DFT results

SnPbS2 (space group R-3m) by GGA-PBE (remark: doubtful: it includes the strain energy of another functional's geometry) -> energy per atom referenced to the P4/mmm atomic arrangement -1.310 meV/atom
Pb2SSe (space group Fd-3m) by GGA-PBEsol -> energy per atom referenced to the P4/mmm atomic arrangement -9.589 meV/atom
Li2BrCl (space group No. 166) by r2SCAN meta-GGA -> energy per atom referenced to the P4/mmm atomic arrangement -5.541 meV/atom
Ti3ZrN4 (space group No. 74) by PW91 (remark: doubtful: it includes the strain energy of another functional's geometry) -> energy per atom referenced to the P4/mmm atomic arrangement 0.542 meV/atom
Ni3CoSi8 (space group No. 139) by GFN1-xTB (tight binding) -> energy per atom referenced to the P4/mmm atomic arrangement -1.016 meV/atom
GaSc3N4 (space group I4/mmm) by GGA-PBEsol (remark: doubtful: it includes the strain energy of another functional's geometry) -> energy per atom referenced to the P4/mmm atomic arrangement 16.07 meV/atom
AlGaSc2N4 (space group No. 99) by GGA-PBEsol -> energy per atom referenced to the P4/mmm atomic arrangement -70.25 meV/atom
TeSe (space group Imma) by BLYP (remark: doubtful: it includes the strain energy of another functional's geometry) -> energy per atom referenced to the P4/mmm atomic arrangement 3.047 meV/atom